PET-OMat-S (machine-learned potential) predicts that the (001) facet of NiS (nickel sulphide) (Fm-3m) (t_film = 4.7 Å) has a surface energy per unit area of 0.20 J/m^2.
PBEsol gives Ge3Si7VW4 (Cm) a lattice constant a of 19.86 Å, a lattice parameter b of 4.552 Å and a cell parameter along the c axis of 4.564 Å.
PBEsol predicts that ordered Ge0.5Si0.5O2 (Cmmm) has a calculated minimum direct energy gap of 3.048 eV.
PBEsol gives the (111) surface of Pd (Fm-3m) (6.7 Å film) a DOS near EF (about ±0.2 eV) of 2.419 states/eV per atom.